DFT results

Task: estimate the DFT (PBEsol) result for PdPtPTe3 in C2/m.
Answer: volume per atom 22.3 Å³ per atom

Q: What does AM05 give for MgMoN₂ in P6₃/mmc, #194?
A: The theoretical largest gap near E_F is 0.747 eV and the theoretical occupied-unoccupied gap is 0.747 eV.

Task: estimate the r2SCAN meta-GGA result for a V(Sc)× center in ScIrRh₆ in Fm3̄m, #225 (32-atom supercell).
Answer: density of states within about 0.4 eV of the Fermi energy 0.937 states/eV per atom

Q: What does DFT (PBEsol) give for Al₆Sb₅As in P6̄2m, #189?
A: The ΔH_f is -0.03 eV atom⁻¹.

Task: estimate the r2SCAN meta-GGA result for a Sb(Sn) center (site 1 of 3) in LaV₆Sn₆ in P6/mmm, #191 (site fraction 1/18).
Answer: a 5.543 Å, c-axis length 9.241 Å, mean distance between the dopant and its 6 nearest neighbours 2.801 Å and relative change in volume per atom -0.088 %

Task: estimate the r2SCAN meta-GGA result for Pd₅Au₂Te in I4/mmm, #139.
Answer: ΔH_f -0.17 eV atom⁻¹

Task: estimate the r2SCAN+D3(BJ) result for a Se(P) center (site 4 of 7) in Al₆BP₇ in R3m, #160 (site fraction 1/21) (remark: doubtful).
Answer: total spin moment m_s of the cell 0.000 μB and maximum local spin moment 0.000 μB

Task: estimate the DFT (PBEsol) result for a (110) surface slab of WIr (around 8 Å thick, {100} surface in the parent cubic setting).
Answer: theoretical band gap 0.00 eV